| formula | symmetry | system | method | remark | result |
|---|---|---|---|---|---|
| SrBe2P2 | I4/mmm, tetragonal | - | MACE-MPA-0 (machine-learned potential) | - | lowest optical phonon at the zone centre (negative if imaginary) 101.3 cm⁻¹ |
| Al3PAs2 | I-4m2, tetragonal | - | SG4 | - | lowest optical phonon at the zone centre (negative if imaginary) 82.96 cm⁻¹; mean electronic relative permittivity 9.286; long-wavelength refractive index (mean over directions) 3.047 |
| Sn3TeS3Se2 | P3m1 | - | rVV10 | - | lowest optical phonon at the zone centre (negative if imaginary) 18.55 cm⁻¹ |
| PtCu2Ga | P4/mmm, tetragonal | - | MACE-MPA-0 (machine-learned potential) | - | lowest optical phonon at the zone centre (negative if imaginary) 101.9 cm⁻¹ |
| YNbN2 | P63/mmc | +1.5% biaxial strain in the (0001) plane | HISS | - | lowest optical phonon at the zone centre (negative if imaginary) 120.0 cm⁻¹ |
| S (sulfur) | P3221, trigonal | -0.75% uniaxial strain along [0001] | PET-OMat-S+D3(BJ) (machine-learned potential) | doubtful: it relaxed to a cell whose proportions differ from the given one's by over 8% | lowest optical phonon at the zone centre (negative if imaginary) 49.15 cm⁻¹ |
| ordered GaP0.6Sb0.4 | I-4m2, tetragonal | - | GGA-PBEsol | - | lowest optical phonon at the zone centre (negative if imaginary) 42.49 cm⁻¹; mean lattice thermal conductivity at 300 K 14.23 W/(m K); lattice thermal conductivity across the c axis at 300 K 17.09 W/(m K); mean lattice thermal conductivity at 300 K with a single isotope of each element 14.52 W/(m K) |
| ordered Hf0.5Zr1.5Ni | P4mm, tetragonal | - | r²SCAN | - | lowest optical phonon at the zone centre (negative if imaginary) 55.16 cm⁻¹ |